Computed values

1. initially clean GaAs(110) with 1.5 Cl atoms added per nm², recoil ejection of GaCl from the surface, one run with GaCl recoiling as a unit at an initial 5.022 eV along the outward normal, bound to the surface by 3 Ga–As bonds, its Ga starting 1.79 Å below the uppermost atom, 1.35 nm² supercell at 0 K: r²SCAN molecular dynamics vertical displacement of GaCl at 292.51 fs 3.51 Å